{"compound": "Nb5O9Sr2", "space_group": "P4/mmm", "method": "GGA-PBEsol", "bulk modulus [GPa]": 198}
{"compound": "Ga5Sc2Zn", "space_group": "Pbam", "method": "r2SCAN meta-GGA", "bulk modulus [GPa]": 89}
{"compound": "LaNiOs", "space_group": "Imma", "method": "r2SCAN meta-GGA", "bulk modulus [GPa]": 144}
{"compound": "Au4CaSi2", "space_group": "Cmmm", "method": "r2SCAN meta-GGA", "bulk modulus [GPa]": 104}
{"compound": "Bi4CaS7", "space_group": "C2/m", "method": "r²SCAN+rVV10", "bulk modulus [GPa]": 43}
{"compound": "As3SeZr2", "space_group": "P4mm", "method": "GGA-PBEsol", "bulk modulus [GPa]": 120}
{"compound": "HfTaRe2", "space_group": "Fm-3m", "method": "r2SCAN meta-GGA", "bulk modulus [GPa]": 258}
{"compound": "Au2Tm", "space_group": "I4/mmm", "method": "r2SCAN meta-GGA", "bulk modulus [GPa]": 118}